Simulation summary

DFT-r2SCAN gives LaPd10Cu2 (space group No. 69) a spectral position of the reflectivity minimum of 460 nm and a reflectivity at the dip of 52 %.

DFT-r2SCAN gives Ba3In2Al2 (space group No. 12) a spectral position of the reflectivity minimum of 550 nm and a reflectivity at the dip of 42 %.

DFT-r2SCAN gives antiperovskite Mn3AgN (space group No. 221) a spectral position of the reflectivity minimum of 480 nm and a reflectivity at the dip of 42 %.

DFT-r2SCAN gives Sc2Ir4GaSi3 (space group No. 115) a spectral position of the reflectivity minimum of 570 nm and a reflectivity at the dip of 45 %.

r²SCAN+rVV10 gives Sr3Pt2Sb3 (space group No. 63) a spectral position of the reflectivity minimum of 500 nm and a reflectivity at the dip of 38 %.

DFT-r2SCAN gives YGa2Al (space group No. 63) a spectral position of the reflectivity minimum of 520 nm and a reflectivity at the dip of 60 %.

DFT-r2SCAN gives La2Ni4RhSb3 (space group P-4m2) a spectral position of the reflectivity minimum of 560 nm and a reflectivity at the dip of 43 %.

DFT-r2SCAN predicts that BaAu2Sn2 (space group No. 139) has a spectral position of the reflectivity minimum of 720 nm and a reflectivity at the dip of 47 %.